First-principles data

Q: What does r2SCAN on HSE06 geometries give for a nearest-neighbor Mn_Ga–Nᵢ pair in wurtzite GaN (P6₃mc) (charge 0, spin 5/2, about C1 symmetry, nucleus: Ga with 4 N at 1.92 to 1.96 Å, 3.13 Å from the atom with the most spin) (remark: a state with opposed spins is lower; not HSE06's ground state; the sign means little, as η is near 1)?
A: The quadrupole coupling eQVzz/h of ⁶⁹Ga is -7.07 MHz.